Computed values

Within a calculation of effective masses (r2SCAN on HSE06's structure, without spin-orbit coupling), K2RhInH6 in R3m is found to have a smallest principal effective mass of holes of 2.31 m_0, a largest principal effective mass of holes of 3.60 m_0, a VB1–VB2 splitting at the VBM of 1.22 eV, a smallest splitting between the lowest and next conduction bands near the conduction band minimum of 1.89 eV, a minimum energy spacing between the highest and second-highest valence bands near the band edge of 1.11 eV and an absolute CBM offset between spin channels of 0.00 eV.
Within LDA, Fr2SiCl6 in Fm-3m is found to have an inverse absorption coefficient α⁻¹ at 30.4 nm from time-dependent density functional theory of 211.1 nm, an inverse absorption coefficient α⁻¹ at 58.4 nm from time-dependent density functional theory of 12.8 nm, a reflectance at a wavelength of 30.4 nm from time-dependent density functional theory of 0.26 %, a reflectance at a wavelength of 58.4 nm from time-dependent density functional theory of 8.9 % and a ratio of the absorption depth at 30.4 nm to that at 58.4 nm of 16.4.
Within r2SCAN+rVV10, HgZnGeSe4 in I-4 is found to have a formation energy per atom of -0.43 eV per atom.
CaZrSe2 in R-3m was studied in r²SCAN, where its magnetization M equals 0.00 μ_B/atom.
Within r²SCAN, ScAgBe4 in Cmmm is found to have a ρ of 4.35 g cm⁻³, a cohesive energy of the solid of 3.81 eV per atom and a density of states at the Fermi level of 0.374 per eV per atom.
LiLaO(OH)2 in P2_1 was studied in HSE06, of the electrons alone, at long wavelengths, where its n_max − n_min equals 0.108 and its refractive index n equals 1.710.
HfNbReRu in F-43m was studied in r²SCAN, where its volume per atom equals 16.5 Å^3/atom.
Within PBEsol, for the best-conducting or the mean polarisation, BaRe2P2 in I4/mmm (wavelength: 532, thickness: 10) is found to have a lowest plasmon energy ħω_p (highest-conductivity or averaged polarization) of 17.22 eV.
Within PBEsol, Ca2YPbH4 in P4/mmm is found to have an electron-phonon resistivity at 300 K of 20.1 uOhm cm.
Within r2SCAN+rVV10, Tl3VO4 (thallium(I) orthovanadate) in P-3 is found to have a volume per atom of 19.7 Å^3/atom.
Within r²SCAN, Tc6RuRh in P-6m2 is found to have a magnetization M of 0.00 μ_B/atom.
Zn2Al3Sb3Se2 in Imm2 was studied in r2SCAN with spin-orbit coupling, where its r²SCAN spin-splitting energy ΔE at the VBM equals 8 meV, its α_R (VBM, r2SCAN) equals 0.16 eV Å, its fraction of the valence-band-edge spin texture along a single axis (r2SCAN) equals 81 %, its r2SCAN overall share of valence-band-edge spins along a single axis equals 81 % and its CB-edge spin splitting Δ_c from r2SCAN equals 2 meV.
Rb2SnBr4 in Cmce was studied in r2SCAN+rVV10, where its ρ equals 3.69 g cm⁻³, its formation energy ΔE_cp relative to the most competing phases equals 51 meV per atom and its cohesive energy of the solid equals 3.06 eV per atom.
Within r2SCAN+D4, ZrNI in R-3m is found to have a smallest principal effective mass of holes of 0.53 m_0, a largest principal effective mass of holes of 3.85 m_0, a VB1–VB2 splitting at the VBM of 0.00 eV and a mean in-plane effective mass of holes m_h* of 0.53 m_0.
KCu4As2 in R-3m was studied in r²SCAN, where its volume per atom equals 17.8 Å^3/atom.
ZnGa2S4 (zinc gallium sulfide) in P-42m was studied in r²SCAN, where its volume per atom equals 20.7 Å^3/atom.